DFT results

| Crystal | Symmetry | Case | Functional | Result |
|---|---|---|---|---|
| Ca3La2 | R-3m | at 6 gigapascals | r²SCAN | density of states within about 0.2 eV of the Fermi energy 1.216 states/eV per atom |
| Al3AsSb2 | P3m1 | - | HSE | theoretical smallest direct gap 1.076 eV |
| Cs2HgClBr3 | Immm | +1% (100) biaxial strain | r²SCAN | ε(0) 10.4 |
| WTiGeSi3 | P4/mmm | - | vdW-DF-cx | density of states within about 0.4 eV of the Fermi energy 0.354 states/eV per atom |
| AgSnGaF6 | P312 | - | HSE | theoretical smallest direct gap 4.672 eV |
| Al2SSe2 | Cm | - | TM | V/N 23.2 A^3/atom |
| Ba2CaTe3 | P-3m1 | - | N12 | me* 0.36 m₀ |
| VNi | P21/m | +0.8% uniaxial strain along [010] | r²SCAN | d_max from V to its first coordination shell 2.760 Å; ⟨ε⊥⟩ -0.202 % |